single Ni adatom on a freestanding 1T-SnS2 monolayer was studied in rev-vdW-DF2 (remark: the adatom has sunk in, nearly as a split interstitial; such values missed their lab check), where its transition level above valence band (+1/0) equals 0.46 eV, its transition level below conduction band (+1/0) equals 1.03 eV and its transition level relative to the vacuum level (+1/0) equals -6.49 eV.
Interstitial O next to a vacancy of Al in Pt2Al3 (P-3m1) (vacancy on the 2d Al site) was studied in r2SCAN (remark: not checked against measurements; a lower pair with a displaced host atom isn't counted; only metastable, as the same atoms are lower as a pair), where its formation energy relative to that of O's most stable site (extreme Pt-rich limit, where a native defect costs no energy) equals 0.90 eV, its formation energy relative to that of O's most stable site (extreme Al-rich limit, where a native defect costs no energy) equals 4.62 eV and its formation energy relative to that of O's most stable site (chemical potentials midway between their two extremes) equals 2.45 eV.
AlSb (F-43m) with Ge on 1.56% of the Sb sites (2.7×10²⁰ cm⁻³) (periodic array of neutral dopants, at the undoped r2SCAN+rVV10 lattice, no spin-orbit coupling) was studied in r2SCAN (remark: the same calculation in HSE06 missed its lab check), where its optical effective mass of the holes equals 0.406 m_e and its unscreened plasma energy equals 0.953 eV.
The arsenic-manganese pair (As_{N}–Mn_{Ga}) in α-GaN (charge +1, spin 3/2, about Cs symmetry, nucleus: Ga with 4 N at 1.94 to 1.99 Å, 3.19 Å from the atom with the most spin, mean of 2 alike) was studied in DD-PBE0 on HSE06 geometries (remark: the isotropic part lacks core polarization), where its isotropic ⁶⁹Ga hyperfine coupling a equals 13.0 MHz and its axial ⁶⁹Ga hyperfine coupling b (A∥ = a + 2b) equals 0.67 MHz.
Within r2SCAN-D4//ωB97X-D3(BJ), the gas-phase dissociative electron attachment e⁻ + Cr(CO)5(CNMe) → Cr(CO)5⁻ + CNMe (CNMe: methyl isocyanide) (remark: not checked against measurements) is found to have a thermochemical threshold energy at 0 K of -0.35 eV.
An O atom (bonded to 1 In and 2 Ga; 2.52 Å from the defect) at interstitial H (charge -1; as H on metal; nearest metals In at 1.7 Å, Ga at 2.3 Å, Ga at 2.7 Å, Ga at 2.9 Å and Ga at 3.0 Å) in amorphous oxide of In and Ga in the atomic ratio 1:5 was studied in LAK on r2SCAN geometries (remark: such values missed their lab check; a learned potential made the glass; usually not the lowest form at this charge; includes a lasting rearrangement of the glass; the sign means little, as η is near 1), where its quadrupole coupling C_Q of ¹⁷O equals -4.84 MHz.
Within PBEsol on HSE06 geometries, the titanium-hydrogen pair (Ti_{Al}–H_{i}) in wurtzite AlN (P6_3mc, no. 186) (charge +1, spin 1/2, about Cs symmetry, nucleus: Ti with 4 N at 1.94 to 2.14 Å, part of the defect and with the most spin) (remark: transition-metal guests' couplings missed their lab check; this charge is never the stable one; much of the isotropic part may be the PAW potential's error; the orbital term is left out, and may be large) is found to have an isotropic ⁴⁷Ti hyperfine coupling a of 30.6 MHz.
Within r2SCAN on r2SCAN+rVV10 geometries, an isolated slab with 8 metal-atom layers built from bulk ferroelectric Pca21 Hf0.5Zr0.5O2 in the (011) orientation (polar axis c, Hf and Zr in alternate planes, with 3 H2O taken up on each face and 1 × (H⁺ taken off on the positive face and H⁺ added on the negative face) per 37 Å² cell) (remark: not checked against measurements; some molecules are loosely bound and turn easily; sensitive to the arrangement of H) is found to have a vacuum level at the polarization's positive face minus that at its negative face of -0.65 eV.
Within rev-vdW-DF2, N2H4 adsorbed on Ru(0001) precovered with 3.1 Me-amd per nm² (1.59 nm² cell, Me-amd: N,N'-dimethylacetamidinate) is found to have a net Bader charge on the adsorbate of 0.08 e, a work function change on adsorption of -0.03 eV and a highest harmonic wavenumber of the adsorbate of 3419 cm-1.
Ge on Al's site next to Y on Al's site in alpha-Al2O3 (R-3c) (charge 0, spin 1/2, about C3 symmetry, nucleus: Ge with 6 O at 1.98 to 2.12 Å, part of the defect and with the most spin) was studied in HSE06 (remark: this charge is never the stable one; the isotropic part lacks core polarization), where its principal ⁷³Ge hyperfine value (smallest in size) equals -1651 MHz, its principal ⁷³Ge hyperfine value (middle in size) equals -1651 MHz and its principal ⁷³Ge hyperfine value (largest in size) equals -1652 MHz.
Within rev-vdW-DF2, the band of the Si-O stretch of OH bonded to Si (mixed with the bend of OH bonded to Si; motion of the slab's own bonds; the higher in wavenumber of 2 such; one mode per cell) at the reacting site before the step O-H* + O-Hf(NEtMe)3* → (O)2Hf(NEtMe)2* + HNEtMe (earlier: Hf(NEtMe)4 binds at O-H and loses NEtMe as HNEtMe) on OH-terminated amorphous SiO2 (4.1 OH nm⁻²) (1.5 nm² cell) (remark: such values missed their lab check in r2SCAN+rVV10; one small patch, and a learned potential made the glass) is found to have a harmonic wavenumber of 935 cm-1.
the aqueous cleavage of the Si-H bond of SiH(SiH3)2-H (a cluster model of silicon) by water (6 further explicit waters, in pure water, associative path) was studied in LC-ωPBE-D3(BJ)/SMD//B3LYP-D4 (remark: this method missed its lab check), where its Gibbs energy barrier at 25 °C (largest rise from the reactants or any minimum reached first) equals 109.6 kJ/mol and its log10 of the Eyring rate per bond in s⁻¹ (25 °C, in pure water) equals -6.4.
Within r2SCAN, Be on N's site in MoN (Pnma) is found to have a Bader charge of Be of 1.23 e, a magnetic moment of Be of 0 μB, a relaxation volume of 3.7 Å³ and a shortest Be-Mo distance of 2.20 Å.
Within LAK on r2SCAN geometries, an O atom (bonded to 3 In and 1 Zn; 3.53 Å from the defect) at an O vacancy holding two H (charge 0; as two H on metals; the missing O was bonded to 1 In, 1 Ga and 1 Zn; nearest metals Ga at 1.7 Å, Zn at 2.0 Å, In at 2.6 Å, Zn at 3.0 Å and In at 3.6 Å) in amorphous InGaZnO4 with a low mass density of 5.24 g cm⁻³ (remark: such values missed their lab check; a learned potential made the glass; includes a lasting rearrangement of the glass) is found to have a quadrupole coupling C_Q of ¹⁷O of -2.27 MHz.
The etch step (*Si)2(*SiCl)SiCl + CF3(g) → (*Si)(*SiCl)SiCl(CF3) + *Si• (CF3• breaking the Si-Si back bond) on Si(100)-(2×1), with one Cl on each dimer atom (1.18 nm² cell) was studied in HSE06-D3(BJ)//r2SCAN+rVV10 with a ωB97M-V cluster correction (remark: r2SCAN+rVV10 missed its lab check on barriers; a higher saddle may lie on the way; a lower path may exist; semilocal DFT tends to lower or remove radicals' barriers), where its activation barrier (from the adsorbed state) equals 1.06 eV, its transition-state energy (relative to the separated reactants) equals 0.95 eV, its reverse barrier equals 0.98 eV and its overall barrier (largest rise from any state to a later one) equals 1.06 eV.
Within HSE06, oxygen-vacancy–hydrogen complex near the interface of an amorphous ZrO2 film on amorphous Al2O3 (0.1 Å into the amorphous Al2O3 from interface 1) (remark: one site in one model; the defect moves or rebonds away from this site; includes a wider rearrangement of the stack; not checked against measurements) is found to have a binding energy (positive if bound) relative to a free H atom (charge +1 before and after) of 2.21 eV.